DFT results

Formula & Space group & System & Theory & r2SCAN electron-phonon coupling constant λ including any spin-orbit correction \\
\hline
monoclinic NiV2Se6 & C2/m, no. 12 & spin-orbit: if heavy & linear response in r²SCAN & 0.47 \\